First-principles data

| formula | symmetry | theory | remark | ΔE_f [eV atom⁻¹] |
|---|---|---|---|---|
| tetragonal MgBeSi2As4 | I-4 | optB86b-vdW | doubtful: it includes the strain energy of another functional's geometry | -0.21 |
| LuZn2 | Imma | r2SCAN meta-GGA | - | -0.42 |
| trigonal Ni3Au2CuSn6 | P-3m1 | HSE06 hybrid DFT | doubtful: it includes the strain energy of another functional's geometry | -0.21 |
| monoclinic YScAlN3 | Cm | r2SCAN meta-GGA | - | -1.65 |
| orthorhombic PtAlO4 | Pmmm | r2SCAN meta-GGA | - | -1.58 |
| monoclinic La4CSe3 | P2/c | r2SCAN+D3(BJ) | doubtful: it includes the strain energy of another functional's geometry | -1.80 |
| Hf4Pt4AlInSb2 | I-4 | PET-OMat-S (machine-learned potential) | - | -0.95 |
| monoclinic SrAlNbO5 | C2/c | r2SCAN meta-GGA | - | -3.27 |
| monoclinic Sc3Cu3Se4S2 | Cm | r2SCAN meta-GGA | - | -1.36 |
| monoclinic Sn2TiS4Te2 | C2/m | rMS-RPBEl | doubtful: it includes the strain energy of another functional's geometry | -0.44 |
| hexagonal Ta3W3Si2Ge | P-62m | r2SCAN-L | - | -0.22 |
| tetragonal RuCuAl4 | P4/nbm | HSE06 hybrid DFT | doubtful: it includes the strain energy of another functional's geometry | -0.36 |
| tetragonal ordered Ba0.25Sr0.75S | P4/mmm | HSE06 hybrid DFT | - | -2.31 |
| rhombohedral SnGeO3 | R-3 | r2SCAN+rVV10 | - | -1.58 |
| trigonal ordered CsYS1.5Te0.5 | P3m1 | r2SCAN meta-GGA | - | -2.02 |
| tetragonal YCo9Si2 | I4_1/amd | DFT (PBEsol) | - | -0.35 |